Computed values

| compound | case | method | conduction-band effective mass [m₀] |
|---|---|---|---|
| InBr$_3$ | two-dimensional structure | HSEsol | 0.60 |